Calculated properties

When CdInPTe (R3m, #160) is calculated with r2SCAN meta-GGA, the V/N is 30 Å3/atom.
When BaCu2AlS4 (I-42m, #121) is calculated with GGA-PBEsol, the elastic-constant Debye temperature TD is 282.7 K.
We ran DFT-LDA on K2NaZnF6 (I4/m, #87) (remark: doubtful: it includes the strain energy of another functional's geometry) and found that its ΔEf is -2.6 eV atom⁻¹.
When Hf2Pt3Al (R-3m, #166) is calculated with rMS-RPBEl, the V/N is 17 Å3/atom.